First-principles data

When the (11-1) surface of HgIn6Te4 (P-1) is calculated with r²SCAN+rVV10, the surface energy γ is 0.38 J m⁻².
When InBi9Sb2 (P-3m1) is calculated with r²SCAN+rVV10, the net spin moment is 0.00 μB/atom.
When Pt8Ir2Te3Se17 (Pm) is calculated with r2SCAN, the volume per atom is 23.6 Å³/atom.
When Ge2SeS (P21) is calculated with r²SCAN+rVV10, the net spin moment is 0.00 μB/atom.
We ran r2SCAN on La5PdSe4 (I4/mmm) and found that its electron-phonon resistivity at room temperature along the direction of highest conductivity is 46.21 μΩ·cm.
We ran HSE06+D3 on BaAg2Se2 (Pnma) and found that its E_form is -1.07 eV atom⁻¹.
When famatinite InGa3As4 is calculated with r2SCAN, the high-frequency dielectric constant ε∞ (r2SCAN) is 12.13.
We ran r2SCAN on TiPd5Hg2 (I4/mmm) and found that its density is 12.57 g/cm^3, its decomposition energy ΔEd (compound minus competing phases) is 40 meV per atom, its atomisation energy per atom is 3.67 eV atom⁻¹ and its DOS at EF is 0.43 per eV per atom.
When a (10-1)-oriented Ag2Ge2Sb2Se5S surface (P21) is calculated with r2SCAN (remark: perhaps lowered by a distortion), the surface energy γ is 0.23 J m⁻².
When a (103)-oriented CuBe2BS4 surface (I-42m) is calculated with r2SCAN, the surface energy γ is 0.80 J m⁻².
When Ca2Hg11Pb5 (P3m1) is calculated with linear response in PBEsol, the electron-phonon coupling strength is 1.20.
When Cs2MnZrTa2O6F6 (C2/m) is calculated with r²SCAN+U+rVV10, the volume per atom is 16.7 Å³/atom.